DFT results

compound  symmetry  method  remark  result
AuPdCs2I5  P4/mmm, no. 123  DFT-r2SCAN  -  mean atomic volume 41.6 A^3/atom
NbSnS3  P-1, no. 2  r2SCAN+rVV10  -  density ρ 4.58 g cm⁻³; signed distance to the hull of all other phases (positive above) 52 meV/atom; cohesive energy of the solid 4.81 eV per atom; DOS at the Fermi level 0.31 per eV per atom
Cu2GeTeSe2  Imm2  DFT-r2SCAN  -  net spin moment 0.00 Bohr magnetons per atom
V2B  I4/mcm  DFT-r2SCAN  -  mean atomic volume 10.4 A^3/atom
TaSmON2  P212121, no. 19  DFT-HSE06  4f levels left out  calculated smallest direct band-gap energy E_g,dir 2.42 eV
GaCu2  P-62m, no. 189  DFT-r2SCAN  -  formation energy -0.08 eV per atom
MgCu2Te2  R-3m, no. 166  optB86b-vdW  -  formation energy -0.31 eV per atom
HgLi2SiO4  Pnma, no. 62  DFT-r2SCAN  -  B_0 85 GPa
PdRhBaGe2  F222, no. 22  DFT-r2SCAN  -  net spin moment 0.00 Bohr magnetons per atom
Ag16Cd7TcSi8Te8Se24  Cm  r2SCAN+rVV10  -  mean atomic volume 26.3 A^3/atom
Hf2KN3  P63/mmc, no. 194  DFT-r2SCAN  -  B_0 143 GPa
CuSi2O5  P2/m  r2SCAN+U+rVV10  -  E_exf 30.6 meV/Å²; exfoliation energy per unit area without the van der Waals term 14.3 meV/Å²